Simulation summary

Q: What does transition-state theory on rev-vdW-DF2//r2SCAN+rVV10 give for tricarbonyl(trimethylenemethane)ruthenium adsorbed on a full inhibitor layer of butanethiol (bound by BuSH → C4H9* + S* + ½ H2; 2.7 per nm²) on bare tungsten(110) (1.48 nm² cell, gas at 10 Pa) (remark: not checked against measurements; with estimated vibrations)?
A: The base-10 logarithm of the equilibrium fractional coverage of the intact adsorbate at 250 °C, without reactions is -9.6.

Q: What does r2SCAN give for oxygen vacancy defect in an amorphous Al2O3 capacitor with top and bottom TaN(001) electrodes and 4.8 more oxygen atoms per nm² (9.5 Å from the electrode's outer plane at interface 1, in the amorphous Al2O3, at a site bonded to 2 Al, 8.0×10¹³ per cm²) (remark: one site in one model; includes a wider rearrangement of the stack; not checked against measurements)?
A: The defect formation energy at the electrode Fermi level, referenced to O2 molecules is 6.06 eV, the E_scav(O), this site → interstitial in the electrode interior (negative = exothermic) is 5.07 eV and the E(O moved to nearer interface) − E(O at this site) is 3.17 eV.

Task: estimate the LC-ωPBE-D3(BJ)/SMD//B3LYP-D4 result for ethylenediamine-promoted Ge–Si bond hydrolysis of the SiGe cluster model Ge(SiH3)(OH)2-SiH3 in water (3 further explicit waters, etchant at 1 mol/L, associative path) (remark: this method missed its lab check; ωB97M-V's barriers for Ge and SiGe are far above those from measured etch rates).
Answer: overall free-energy barrier ΔG‡ (25 °C, largest climb from the reactants or any earlier minimum) 103.2 kJ/mol and log10 k (Eyring, per bond, k in s⁻¹, 25 °C, 1 M etchant) -5.3

Q: What does transition-state theory on ωB97M-V//PBE0-D3(BJ) give for the gas-phase reaction SnCl3(OEt) → SnHCl3 + MeCHO (remark: not checked against measurements)?
A: The log10 of the HPL rate constant k∞ in s⁻¹ at 200 °C is -9.8, the log10 of the HPL rate constant k∞ in s⁻¹ at 300 °C is -5.7 and the log10 of the HPL rate constant k∞ in s⁻¹ at 400 °C is -2.8.

Task: estimate the PBEsol result for Sc-doped polar orthorhombic HfO2 (Pca2₁) with Sc on 6.25% of cation sites and charge-compensating vacancies on 1.56% of O sites ((001) film at -1% biaxial strain, one quasi-random Hf30Sc2O63 cell, single domain, axis 1 the long one and 3 along the polarization as counted from fluorite) (remark: not checked against measurements).
Answer: d33,f (clamped film, out-of-plane) -2.27 pm/V

Q: What does harmonic transition-state theory on RPBE//rev-vdW-DF2 give for the dissociation of adsorbed RuH(PF3)4 into adsorbed Ru(PF3)4 and H on Ru(0001) (remark: the barrier may be too low, as DFT didn't follow the whole path)?
A: The log10 k_b (s⁻¹ per site, unit coverages) at 300 °C is 5.3.

Task: estimate the PBEsol ΔSCF on HSE06 geometries result for a Ga atom (bonded to 4 N at 1.94 to 1.97 Å; 3.0 Å from the defect's centre; 5.9 Å into the GaN from the interface at the Ga face (0001) of GaN) at interstitial H (charge +1; 4.7 Å into the GaN from the interface at the Ga face (0001) of GaN) in a stack of SiO2 on polar GaN surfaces (remark: atoms' shifts narrowly missed their lab check; one small model of the interface).
Answer: Ga 2p core-level shift relative to the mean binding energy inside defect-free GaN 0.36 eV, initial-state contribution to the Ga 2p core-level shift relative to the mean line position inside defect-free GaN 0.38 eV and screening part of ΔBE(Ga 2p) vs. avg. BE inside defect-free GaN -0.02 eV

Q: What does RPBE//rev-vdW-DF2 give for the reaction Al(CH3)F* → Al(CH3)* + F* on Mo(110)?
A: The transition-state energy relative to the adsorbed reactant is 0.49 eV.

Task: estimate the LAK + Landauer transport result for Ru on the Si site at the (110) twin boundary in MnP-type NiSi (2.94 solute atoms per nm²) (remark: the same calculation in r2SCAN missed its lab check on pure metals' clean boundaries; may not be converged).
Answer: added area-specific resistance vs. the undoped boundary 0.64 fΩ m², area-specific resistance 1.82 fΩ m², average probability of electron reflection 52.2 % and area-normalised Landauer conductance, G/A 0.2864 ×10¹⁵ S/m²

Task: estimate the r2SCAN-D4//ωB97X-D3(BJ) result for the gas-phase dissociative ionization e⁻ + GaMeF → GaF⁺ + CH3 + 2 e⁻ (remark: not checked against measurements).
Answer: thermodynamic threshold (T = 0 K) 11.23 eV

Task: estimate the r2SCAN-D4//PBE0-D3(BJ) result for the gas-phase reaction GaMe3(NH2Me) → GaMe3 + MeNH2 (remark: this method missed its lab check).
Answer: reaction enthalpy for bond cleavage at 298 K 80.8 kJ/mol

Task: estimate the transition-state theory on rev-vdW-DF2//r2SCAN+rVV10 result for the reaction O-[C3H9Si]* + Ru(dmpd)2 → O-Ru(dmpd)* + [C3H9Si]dmpd (Ru(dmpd)2 = bis(2,4-dimethylpentadienyl)ruthenium) at a full inhibitor layer of (dimethylamino)trimethylsilane (bound by SiMe3(NMe2) + H* → SiC3H9* + C2H7N; 2.8 per nm²) on amorphous SiO2 with 4.1 OH per nm² (1.45 nm² cell, gas at 10 Pa) (remark: not checked against measurements; from a constrained structure, not a true saddle; one patch of a glass that a learned potential made; the final products' energy is unknown; the slab has a lower form; with estimated vibrations).
Answer: log10 of the net turnover frequency in s⁻¹ at 150 °C, neglecting competing reactions -53.5, log10 of the net turnover frequency in s⁻¹ at 250 °C, neglecting competing reactions -43.6 and log10 of the net turnover frequency in s⁻¹ at 350 °C, neglecting competing reactions -36.8

Q: What does PBEsol give for wurtzite AlN with Zn on 6.25% of the cation sites and compensating vacancies on 2.08% of the N sites (stress-free, one quasi-random Al45Zn3N47 cell) (remark: not checked against measurements)?
A: The unit-cell parameter a is 3.130 Å and the c is 5.003 Å.

Q: What does optB88-vdW//rev-vdW-DF2 give for the reaction Sc(CH3NC(CH3)NCH2)* → Sc* + CH3NC(CH3)NCH2* on Al/Sc-terminated Al3Sc(111) precovered with 12.1 N per nm² (1.16 nm² cell) (remark: the same calculation in rev-vdW-DF2 missed its lab check on clean surfaces' barriers; the surface itself rearranges; the layer rearranges into a lower form than its reference; the layer has a lower arrangement that the search missed; counts from the reactant's rearranged layer; the top may be too high, as its layer is in a higher form than the reactant's; may include a further rebuilding of the surface; only an estimate, as no saddle converged)?
A: The transition-state energy relative to the adsorbed reactant is 1.76 eV.

Task: estimate the ωB97X-D3(BJ) result for gaseous InMe2(OtBu) (name: (tert-butoxo)dimethylindium).
Answer: ZPE 5.369 eV

Task: estimate the r2SCAN result for titanium incorporated on the silicon sublattice (TiSi) in β-silicon nitride (neutral).
Answer: nearest-neighbor Ti–N distance (3 N atoms) 1.88 Å, Ti–N bond-stretching stiffness for each of the 3 N atoms closest to Ti 17.2 eV/Å², distance between Ti and its 4th closest N neighbour 1.89 Å and Ti–N stretching force constant for the 4th nearest N atom 16.3 eV/Å²